DFT results

Task: estimate the mBEEF result for Te substituting for P (Te(P)) (site 1 of 2) in CaP (space group P-62m) (1 in 18).
Answer: calculated widest gap in the density of states around E_F 0.323 eV and calculated HOMO-LUMO gap 0.000 eV

Task: estimate the HSE06 result for Hg substituting for Tl (Hg(Tl)) in CdTlCl3 (space group Imma) (1 in 6).
Answer: calculated widest gap in the density of states around E_F 1.287 eV, calculated HOMO-LUMO gap 1.160 eV, total magnetic moment per cell 1 μB and largest single-site spin moment (m_max) 0.513 μB